{"compound": "amorphous InGaZnO4 (cooled at 270 K/ps)", "system": "O atom (bonded to 1 In, 1 Ga and 1 Zn; 3.79 Å from the defect) at interstitial H (charge +1; as a hydroxyl; nearest metals In at 2.5 Å, Zn at 2.5 Å, Zn at 2.7 Å, Zn at 2.7 Å and In at 2.7 Å)", "method": "r²SCAN", "remark": "not checked against measurements; a learned potential made the glass; without the cell's charged background, about 0.2 eV higher per unit of positive charge; with the core hole its sign may differ", "initial-state oxygen 1s core-electron binding energy minus its mean value in the film without defects [eV]": 0.14, "initial-state ΔBE(O 1s) vs. the same atom without the defect [eV]": 0.19}